DFT results

## OsAl (space group Pm-3m), free-standing 1.47 nm diameter [100] nanowire, 38 atoms per unit cell, composition Al19Os19
RPBE on rescaled r2SCAN geometries results
remark: functionals differ widely on its moments
maximum atomic magnetic moment: 0.37 Bohr magnetons
minimum atomic magnetic moment m_min (negative when opposite to the largest moment): -0.03 Bohr magnetons
net magnetic moment per 38-atom cell (sum of atomic moments): 1.47 Bohr magnetons

## CoSi (space group P2_13), free-standing 1.1 nm thick (100) film, 20 atomic layers, both surfaces ending in Co/Si, truncated 0.87 Å above the next Co/Si layer, ordered top-side Cl adsorbate layer, 5.2 × 10¹⁴ atoms/cm²
PBEsol on rescaled r2SCAN geometries results
remark: functionals differ widely on its moments
maximum atomic magnetic moment: 0.00 Bohr magnetons

## TiSi (space group Pnma), free-standing 1.36 nm diameter [010] nanowire, 36 atoms per unit cell, composition Ti18Si18
RPBE on rescaled r2SCAN geometries results
remark: functionals differ widely on its moments
maximum atomic magnetic moment: 0.61 Bohr magnetons
minimum atomic magnetic moment m_min (negative when opposite to the largest moment): -0.03 Bohr magnetons
net magnetic moment per 36-atom cell (sum of atomic moments): 2.89 Bohr magnetons

## Nb3Al (space group Pm-3n), free-standing 1.01 nm thick (110) film, atomic layers: 11, termination: Nb on Al (both surfaces), as-cut outer layer spacing: 0.92 Å
PBEsol on rescaled r2SCAN geometries results
remark: functionals differ widely on its moments
maximum atomic magnetic moment: 0.00 Bohr magnetons

## TaSi2 (space group P6_222), free-standing 0.22 nm thick (0001) film, 1-atom-thick layer
r2SCAN results
remark: the relaxation wasn't fully converged; magnetic here, unlike the bulk, perhaps spuriously; the density wasn't fully converged
maximum atomic magnetic moment: 0.80 Bohr magnetons
minimum atomic magnetic moment m_min (negative when opposite to the largest moment): -0.02 Bohr magnetons
net magnetic moment per 3-atom cell (sum of atomic moments): 0.76 Bohr magnetons

## MoP (space group P-6m2), free-standing 1.13 nm thick (11-20) film, 7 layers of atoms, upper face decorated with ordered oxygen adatoms at an areal density of 5.6 nm⁻²
PBEsol on rescaled r2SCAN geometries results
remark: functionals differ widely on its moments
maximum atomic magnetic moment: 0.00 Bohr magnetons

## NbP (space group I4_1md), free-standing 0.66 nm thick (112) film, 6-atomic-layer slab, asymmetric termination, ordered F adsorption on the Nb-terminated top side at a coverage of 3.4 × 10¹⁴ atoms/cm²
r2SCAN results
remark: magnetic here, unlike the bulk, perhaps spuriously; functionals differ widely on its moments; another spin state competes
maximum atomic magnetic moment: 0.40 Bohr magnetons
minimum atomic magnetic moment m_min (negative when opposite to the largest moment): -0.02 Bohr magnetons
net magnetic moment per 13-atom cell (sum of atomic moments): 0.70 Bohr magnetons

## Al2Sc (space group Fd-3m), free-standing 0.69 nm thick (100) film, 7 atomic planes, top and bottom surfaces terminated by aluminum
RPBE on rescaled r2SCAN geometries results
remark: the relaxation wasn't fully converged; functionals differ widely on its moments
maximum atomic magnetic moment: 0.19 Bohr magnetons
minimum atomic magnetic moment m_min (negative when opposite to the largest moment): 0.00 Bohr magnetons
net magnetic moment per 11-atom cell (sum of atomic moments): 0.49 Bohr magnetons

## Ni (space group Fm-3m), free-standing 3 nm thick (111) film, thickness of 15 atomic planes
PBEsol results
maximum atomic magnetic moment: 0.66 Bohr magnetons
minimum atomic magnetic moment m_min (negative when opposite to the largest moment): 0.61 Bohr magnetons
net magnetic moment per 15-atom cell (sum of atomic moments): 9.40 Bohr magnetons